DFT results

| Compound | Space group | System | Functional | Remark | Result |
|---|---|---|---|---|---|
| Sn4AsSeS2 | P2/m | neutral S-on-As antisite defect (SAs), 32-atom cell, chemical potentials of the pure elements | r2SCAN+rVV10 | - | energy of formation -1.04 eV |
| SnInNi6Sc8 | P2/m | - | MACE-MPA-0 (machine-learned potential) | - | volume per atom 17.6 Å3/atom |
| NiPd3Ca2As4 | P-4m2 | neutral Ni-on-As antisite defect (NiAs) (site 2 of 3), 30-atom cell, chemical potentials of the pure elements | optB86b-vdW | doubtful: it includes the strain energy of another functional's geometry | energy of formation 0.67 eV |
| Rh2SrO6 | P-31m | - | DFT-HSE06 | - | theoretical band-gap energy 0.00 eV |